First-principles data

We ran r2SCAN+SOC on the (010) surface of PtAuGa2 (Pmc21) (12.7 Å film) and found that its N(E) within ~0.2 eV of E$_F$ is 0.242 states/eV per atom.
We ran vdW-DF-cx on a Ca atom occupying a Mg lattice site in Mg$_2$NiCu$_3$ (R$\bar{3}$m) (1/8 substitution) and found that its N(E) within ~0.4 eV of E$_F$ is 0.395 states/eV per atom.
When the (110) PtZnIn surface (F$\bar{4}$3m) (slab thickness = 4.3 Å) is calculated with HSE12s+SOC (remark: doubtful: it includes the strain energy of another functional's geometry), the surface formation energy is 1.0 J m⁻².
When the (11$\bar{2}$0) In$_3$Al$_2$N$_2$P$_3$ surface (R3m) (slab thickness = 7.6 Å) is calculated with DFT-PBEsol, the ionization potential (IP) is 5.4 eV.
We ran DFT-r2SCAN on a W atom occupying a Sc lattice site in ScPd$_5$Al$_4$ (P4/mmm) (1/4 substitution) and found that its energy of substitution is 3.2 eV.
We ran DFT-HSE06 on the (110) BaSr$_2$CrF$_8$ surface (P$\bar{1}$) (slab thickness = 7.1 Å) and found that its ionization potential (IP) is 6.1 eV.
When neutral Fe on the Pt site in FeCo$_2$PtN (P4/mmm) (pure-element reservoirs, 30-atom supercell) is calculated with DFT-r2SCAN, the formation energy E$_f$ is 0.6 eV.
We ran DFT-PBEsol on Ti2WCu4Al (P21/m) and found that its N(E) within ~0.4 eV of E$_F$ is 0.668 states/eV per atom, its Voigt–Reuss–Hill shear modulus is 52.49 GPa, its Hill Young's modulus E$_H$ is 141.8 GPa, its ν$_{VRH}$ is 0.351, its isotropic aggregate V$_P$ is 5.169 km/s and its transverse sound velocity v$_t$ of the polycrystalline aggregate is 2.479 km/s.